DFT results

Task: estimate the rVV10 result for carbon dioxide (space group C2/c, #15) (P = 1.5 GPa).
Answer: hole effective mass m_h* harmonically averaged over directions 2.733 m_e

Q: What does DFT-LDA give for monoclinic ZrO2 (space group P21/c) (remark: doubtful)?
A: The hole effective mass m_h* harmonically averaged over directions is 2.522 m_e.

Q: What does DFT (r2SCAN) give for C14H18Br2At2N2 (space group P-1, #2) (uniaxially strained by +1.5% along [100], zero transverse strain) (remark: doubtful)?
A: The hole effective mass m_h* harmonically averaged over directions is 3.954 m_e.

Q: What does vdW-DF give for 3R-CuLaO2 (+3% equibiaxial strain in (11-20), other strain components zero) (remark: doubtful)?
A: The hole effective mass m_h* harmonically averaged over directions is 2.352 m_e.

Task: estimate the DFT (PBEsol) result for AlLuLa2O6 (space group I4/m, #87) (remark: doubtful).
Answer: hole effective mass m_h* harmonically averaged over directions 1.215 m_e

Q: What does AM05 give for MoCs3O3Br3 (space group R3, #146) (remark: doubtful)?
A: The hole effective mass m_h* harmonically averaged over directions is 1.737 m_e.

Q: What does MGGAC give for rhombohedral perovskite lanthanum aluminum oxide?
A: The hole effective mass m_h* harmonically averaged over directions is 1.644 m_e.

Task: estimate the rev-vdW-DF2 result for PdPt5S12 (space group C2/m, #12) (uniaxially strained by +1.6% along [100], zero transverse strain).
Answer: hole effective mass m_h* harmonically averaged over directions 1.537 m_e, strain energy E_s 2.561 meV atom⁻¹ and axial stress under uniaxial loading (tensile positive) 2.668 GPa